Computed values

formula & symmetry & case & method & remark & result \\
\hline
(111) face of germanium capped with hydrogen atoms & - & reaction SiH2Cl2(g) + H* → SiHCl2* + H2(g) (exchange with a surface group; the two bonds swap partners) at a surface Ge atom, surface cell area 1.25 nm² & r2SCAN+rVV10 & not checked against measurements & adsorption energy prior to reaction, negative for binding -0.21 eV; reaction energy from separated reactants to separated products -0.39 eV; energy of the adsorbed products relative to the separated reactants, before desorption -0.42 eV; energy cost of desorbing the gaseous product from the surface 0.03 eV \\
Cu & No. 225 & Mn_Cu-N_i pair, 108-site cell, d_pair = 1.85 Å, 4 host neighbors in common, CN(N–Cu) = 5 & r2SCAN & - & μ(Mn) 3.52 Bohr magnetons; μ(N) 0.08 Bohr magnetons \\
low-density non-crystalline InGaZnO₄ (mass density 5.24 g/cm³) & - & O atom (bonded to 1 In, 1 Ga and 1 Zn; 3.62 Å from the defect) at an O vacancy holding two H (charge 0; as two H on metals; the missing O was bonded to 2 In and 2 Zn; nearest metals Zn at 2.1 Å, In at 2.2 Å, Zn at 2.6 Å, In at 3.2 Å and Ga at 3.4 Å) & r2SCAN & such values missed their lab check; a learned potential made the glass; includes a lasting rearrangement of the glass & electric quadrupole coupling constant C_Q of the O-17 nucleus 5.76 MHz; quadrupolar asymmetry parameter η_Q 0.34 \\
surface reaction CH₃OH_ads → CH₃O_ads + H_ads on single-crystal Mo(321) & - & - & harmonic transition-state theory on rev-vdW-DF2 & this method missed its lab check on barriers & log10 k_fwd (s⁻¹) at 200 °C 11.7; log10 k_fwd (s⁻¹) at 300 °C 11.9; log10 k_fwd (s⁻¹) at 400 °C 12.1; log10 of the reverse rate constant in s⁻¹ at 300 °C, per site at unit coverages -4.0; log10 of the probability of reaction per surface impingement from the gas at 300 °C 0.0 \\
SO2 adsorbed on amorphous HfO2 with 6.7 OH per nm² & - & coverage 0.84 per nm², intact & ωB97M-V//r2SCAN+rVV10 & not checked against measurements; distant slab atoms move, so it may depend on the cell's size; one small patch, and a learned potential made the glass & adsorption energy, defined as E(adsorbate/surface) − E(surface) − E(free adsorbate) -1.10 eV \\
Cl dopant at the O site of amorphous In-Ga-O with cation ratio In:Ga = 2:1 & - & O site, d(O–Ga) = 1.86, 1.94 Å and d(O–In) = 2.26 Å in the pristine structure, E_F = E_CBM, chemical potentials from ½Cl₂ and ½O₂ & HISS & a learned potential made the glass; not checked against measurements; one site in one model & defect formation energy E^f[X^q] for q = +1 2.06 eV \\
bare TiN(100) & - & reaction Hf(NMe2)3* → Hf(NMe2)2* + NMe2* (further dissociation; following Hf(NMe2)4 → Hf(NMe2)3* + NMe2*; the grafted Hf is bonded to one N of the surface), 1.16 nm² cell & r2SCAN+rVV10 & not checked against measurements; its electronic state is in doubt; other bonds change too & barrier for the reverse reaction 1.07 eV \\
interstitial hydrogen in amorphous gallium zinc oxide (Ga:Zn = 1:2) & - & - & DD-PBE0 & a learned potential made the glass; not checked against measurements; in r2SCAN it would probably ionise first at some sites & standard deviation of the easiest single hop's barrier height over sites, for H hopping from metal to metal in charge state -1 0.34 eV \\
gas-phase reaction TeMe(NHMe) → TeMe + NHMe & - & - & a collision-limit estimate on r2SCAN-D4//PBE0-D3(BJ) & not checked against measurements; spin-orbit coupling is treated only roughly & upper bound on log10(k∞/s⁻¹) at 200 °C -0.9; upper bound on log10(k∞/s⁻¹) at 300 °C 2.4; upper bound on log10(k∞/s⁻¹) at 400 °C 4.7 \\
interstitial H at the Σ7 (321)[-111] symmetric tilt grain boundary in CsCl-type NiAl & - & with 1.09 solute atoms per square nanometre & RPBE & not checked against measurements & minimum E_seg with respect to an equivalent bulk NiAl site (negative if bound) -0.47 eV \\
MoSi₂ & No. 139 & germanium atoms randomly occupying silicon lattice sites, concentration 9% on the silicon sublattice, 5.8 per 100 sites overall & PBEsol & - & electronic density of states at the Fermi energy, N(E_F) 0.087 states/(eV atom) \\
RhSi thermal ALD with sequential RhCp(CO)2 and Si₂H₆ pulses on Si-terminated RhSi(011) (MnP-type cell with b < a < c) & - & doses: 10 Pa for 2 s then 100 Pa for 10 s, with 5 s purges & a mean-field microkinetic model on RPBE//rev-vdW-DF2 (worse than guessing on published processes) & this model missed its lab check; the model has no sink for the precursor's carbon, so any that stays limits growth; no growth of RhSi, with solid SiC favoured; that may be false, as this functional puts deposition too far uphill; not yet steady & net Rh growth per cycle at 100 °C 0.00 atoms/nm²; net Si growth per cycle at 100 °C 0.014 atoms/nm² \\
β-Si₃N₄(0001) (6.0 NH₂/nm², 6.0 NH/nm²) & - & surface N atom (bonded to 2 Si, and to Hf of the adsorbate; 1.4 Å below the adsorbate-free surface's top heavy atom) beside the adsorbed product of the step N-HfCl3* + N2H4 → N-HfCl2(NHNH2)* + HCl (earlier: HfCl4 binds at N-H and loses Cl as HCl), adsorbed at a surface density of 0.67 × 10¹⁴ per cm² & HSE06 ΔSCF on r2SCAN+rVV10 geometries & its lab check passed, but had no case like this; the product may have lower forms & N 1s BE (vs. E_vac of the adsorbate-free surface, one-point calibration to experiment) 399.82 eV; ΔBE(N 1s) vs. the substrate peak -0.62 eV \\
4H-SiC & No. 186 & (O_C–O_C) defect complex, 4H polytype, charge +2, C1 symmetry, atom: the defect's O with the shorter distance to its nearest Si, with 3 Si as neighbours & RPBE at r2SCAN's lattice & - & Einstein frequency along the stiffest axis (all other atoms fixed) 569 1/cm \\
gas-phase electron-impact dissociative ionization CuCl(N₂) + e⁻ → Cl⁺ + Cu(N₂) + 2e⁻ & - & - & ωB97M-V//ωB97X-D3(BJ) & not checked against measurements; a ligand is only loosely held, with no true bond & thermodynamic threshold (T = 0 K) 17.73 eV \\
polar orthorhombic (Pca21) Hf0.5Zr0.5O2 with Mg on 3.12% of the cation sites and compensating vacancies on 1.56% of the O sites & - & (001) film at +1% biaxial strain, one quasi-random Zr16Hf15MgO63 cell & PBEsol & not checked against measurements & cell parameter a 5.286 Å; b lattice parameter 5.083 Å; lattice constant c 5.037 Å \\
interstitial S inside the layer in free-standing monolayer WSSe (Janus 2H) & - & - & HSE06 & the same atoms are lower as another defect; such sites, shapes and spins missed their lab check & overall spin moment when the charge is +2 0.0 Bohr magnetons; overall spin moment when the charge is +1 1 Bohr magnetons; overall spin moment when the charge is 0 0.0 Bohr magnetons; overall spin moment when the charge is -1 1 Bohr magnetons; overall spin moment when the charge is -2 0.0 Bohr magnetons \\
gas-phase dissociation SnCl2(NEt2)⁺ (in loosely held pieces) → SnCl2 + NEt2⁺ (rearranged) & - & - & ωB97M-V//ωB97X-D3(BJ) & not checked against measurements & energy of dissociation at 0 K 0.14 eV \\
Rh(hfac)(CO) adsorbed on Rh(111) & - & hfac: hexafluoroacetylacetonate & RPBE//rev-vdW-DF2 & the same calculation in rev-vdW-DF2 missed its lab check & formation energy relative to Rh(s), CH₄(g), H₂O(g), HF(g) and H₂(g) 13.85 eV \\
amorphous InGaO_x (In/Ga = 1/5) & - & O atom (bonded to 3 Ga; 3.43 Å from the defect) at an O vacancy (charge +2; the missing O was bonded to 3 Ga; nearest metals Ga at 2.1 Å, Ga at 2.6 Å, Ga at 2.7 Å, Ga at 3.1 Å and Ga at 3.4 Å) & HSE06 on r2SCAN geometries & such values missed their lab check; a learned potential made the glass; includes a lasting rearrangement of the glass; the sign means little, as η is near 1 & electric quadrupole coupling constant C_Q of the O-17 nucleus -3.90 MHz \\
amorphous multicomponent oxide with In, Ga and Zn cations in a mole ratio of 2:2:1 & - & Ga atom (bonded to 4 O; 3.16 Å from the defect) at interstitial H (charge -1; as a hydroxyl; nearest metals Ga at 2.5 Å, In at 2.7 Å, Ga at 3.2 Å, In at 3.2 Å and Ga at 3.5 Å) & LAK on r2SCAN geometries & such values missed their lab check; a learned potential made the glass; it may ionize in a larger cell; metals trap two of the electrons, and in HSE06 such forms are almost never as stable as charge +1; includes a lasting rearrangement of the glass & quadrupole interaction constant C_Q of the ⁷¹Ga nucleus 17.6 MHz \\
wurtzite AlN with Be on 4.17% of the cation sites and O on 4.17% of the anion sites & - & stress-free, one quasi-random Al46Be2N46O2 cell & r2SCAN & not checked against measurements & cell parameter a 3.101 Å; lattice constant c 4.956 Å \\
Al₂O₃ on SiO₂ (both amorphous) & - & added F atom (bonded to 2 Al at 1.74 to 1.80 Å with an angle of 105°; 1.1 Å into the amorphous Al2O3 from the interface) at an O vacancy with added F (charge -1; 1.1 Å into the amorphous Al2O3 from the interface) in a stack & r2SCAN ΔSCF on HSE06 geometries & atoms' shifts narrowly missed their lab check; one small model of the interface; atoms move off their sites & F 1s photoelectron binding energy E_b (from the a-Al₂O₃ valence-band top, scale anchored to one experimental line) 683.90 eV \\
formation of the ZrBr₂⁺/Br⁻ ion pair in electron collisions with free ZrBr₃ molecules & - & - & B2GP-PLYP-D3(BJ)//ωB97X-D3(BJ) & not checked against measurements & thermodynamic threshold (T = 0 K) 8.52 eV \\
the reaction Co(CH2CCH2)(CO)* → Co(CH2CCH2)* + CO* on Co(0001) & - & - & rev-vdW-DF2 & this method puts whole depositions too far uphill & Δ_rE for separately adsorbed species 0.33 eV \\
N₂ substituting for Te in freestanding monolayer 2H-MoTe₂ & - & - & r2SCAN+rVV10 & - & thermodynamically stable charge state with the Fermi level at mid-gap 0.00 e \\
•Si≡Si3 defect near the HfSiO₄/Si(001) interface & - & 0.5 Å into the Si from interface 2, the lower (001) face of Si against HfSiO4, total charge 0, reaction: Si• + H2 → Si-H + H & RPBE & one path at one site in one model; the released atom ends up bonded, not free; an end point may not be fully relaxed; more than one step, with one saddle converged; the same calculation in HSE06 missed its lab check & apparent activation energy relative to the separated neutral dangling bond and gas-phase H₂ 1.42 eV \\
amorphous multicomponent oxide with In, Ga and Zn cations in a mole ratio of 3:1:2 & - & O atom (bonded to 1 In, 1 Ga and 2 Zn at 1.86 to 2.42 Å), sample 5, generated by quenching, no defect introduced & r2SCAN & such values missed their lab check; a learned potential made the glass & electric quadrupole coupling constant C_Q of the O-17 nucleus 3.74 MHz; quadrupolar asymmetry parameter η_Q 0.26 \\
CoSi₂(111) without adsorbates, its outer trilayer consisting of one Co plane between two Si planes & - & surface Si atom (bonded to 3 Co and 3 Si, and to F of the adsorbate; level with the adsorbate-free surface's top heavy atom) beside reacted SF6 (split into F3S (on Co) and 3 × F (on Si)), adsorbed at a surface density of 0.91 × 10¹⁴ per cm² & r2SCAN+rVV10 & other products may be lower & minimum Si–Co bond length 2.27 Å; longest Si–Co bond 2.40 Å; length of the Si–Si bond 2.54 Å; substrate–adsorbate bond distance d(Si–F) 1.62 Å \\
amorphous InZnO_x (In/Zn = 1/1) & - & O atom (of a hydroxyl; neighbours Zn at 2.14 Å (which has 4 O), In at 2.19 Å (5 O), In at 2.23 Å (6 O); H at 1.022 Å; 1.02 Å from the defect) at interstitial H (charge -1; as a hydroxyl; nearest metals Zn at 2.5 Å, In at 2.6 Å, In at 2.7 Å, Zn at 2.8 Å and In at 2.8 Å) & HSE06 ΔSCF on r2SCAN geometries & a learned potential made the glass; it may ionize in a larger cell; metals trap two of the electrons, and in HSE06 such forms are almost never as stable as charge +1; includes a lasting rearrangement of the glass; without the cell's charged background, about 0.2 eV higher per unit of positive charge & XPS chemical shift ΔE_b of the O 1s level relative to its mean in the defect-free film 0.90 eV \\
B in place of one Al atom 4.0 Å below the Al-terminated Al3Ta(110) surface & - & - & BEEF-vdW on rescaled rev-vdW-DF2 geometries & the same calculation in rev-vdW-DF2 missed its lab check on pure metals & B-on-Al defect formation energy E_f (chemical potentials: gas-phase BH₃ − 3/2 H₂ for B, elemental solid for Al) 0.55 eV \\
bond scission of adsorbed Ti(CH₃)F₃ that gives TiF₃* and CH₃* on the Al-terminated (110) surface of Al₃Ti & - & - & harmonic transition-state theory on rev-vdW-DF2 & this method missed its lab check on barriers & log10 k_fwd (s⁻¹) at 200 °C 4.0; log10 k_fwd (s⁻¹) at 300 °C 5.7; log10 k_fwd (s⁻¹) at 400 °C 6.9; log10 of the reverse rate constant in s⁻¹ at 300 °C, per site at unit coverages 9.7 \\